Computed values

Calculations on RbLiTiO3 (Cmcm) with r2SCAN meta-GGA yield a volume of 13.2 Å³ per atom. Calculations on TlSbCl$_{6}$ (R-3) with r²SCAN+rVV10 yield a highest vibration at Γ, without the longitudinal shift of 327 cm⁻¹, a strongest Raman line between 120 and 400 cm⁻¹ of 324 cm⁻¹, a scattering efficiency of the strongest Raman line between 120 and 400 cm⁻¹ of 1685.1 10⁻⁹ per cm and steradian, a scattering efficiency of all the Raman lines between 120 and 400 cm⁻¹, longitudinal ones aside of 2507.9 10⁻⁹ per cm and steradian and a share of the strongest Raman line between 120 and 400 cm⁻¹ in the spectrum's area of 64 %.